{"compound": "hydroxylated α-cristobalite SiO₂(101) (single silanols, 4.9 OH/nm²)", "system": "reaction Sn-O-H* + TiCl4 → Sn-O-TiCl3* + HCl (next cycle's ligand exchange; following O-H* + SnCl4 → O-SnCl3* + HCl and then O-SnCl3* + H2O → O-SnCl2(OH)* + HCl and then O-SnCl2(OH)* + H2O → O-SnCl(OH)2* + HCl and then O-SnCl(OH)2* + H2O → O-Sn(OH)3* + HCl; the grafted Sn is bonded to one O and one OH of the surface), cell area 1.63 nm²", "method": "HSE06-D3(BJ)//r2SCAN+rVV10", "remark": "the starting surface has a lower form", "lowest unoccupied orbital energy of the slab on the vacuum scale after the step, once any gaseous product has left [eV]": -3.50}
{"compound": "hydroxylated monoclinic HfO2(-111), with 2.3 terminal OH and 2.3 bridging OH per nm²", "system": "reaction O-SiH(NMe2)2* + H2O → O-SiH(NMe2)(OH)* + HNMe2 (co-reactant's ligand exchange; following O-H* + SiH(NMe2)3 → O-SiH(NMe2)2* + HNMe2; the grafted Si is bonded to one O of the surface), 1.31 nm² cell", "method": "HSE06-D3(BJ)//r2SCAN+rVV10", "lowest unoccupied orbital energy of the slab on the vacuum scale after the step, once any gaseous product has left [eV]": -1.54}
{"compound": "Ge(111), with one H on each top Ge atom", "system": "etch step (*Ge)GeHCl2 + H2O(g) → *GeH + GeHCl2(OH)(g) (H2O breaking the last Ge-Ge back bond), 1.25 nm² cell", "method": "HSE06-D3(BJ)//r2SCAN+rVV10", "remark": "its k-points omit Γ, so the gap may be too wide", "bottom of the slab's unoccupied states relative to vacuum at the end of the step, with any evolved gas removed [eV]": -3.05}
{"compound": "Si(100)-(2×1), with one H on each dimer atom", "system": "reaction Si-H* + BCl3 → Si-Cl* + BHCl2 (ligand's swap with surface hydrogen), 1.18 nm² cell", "method": "r2SCAN+rVV10", "remark": "its k-points omit Γ, so the gap may be too wide", "lowest unoccupied orbital energy of the slab on the vacuum scale after the step, once any gaseous product has left [eV]": -3.78}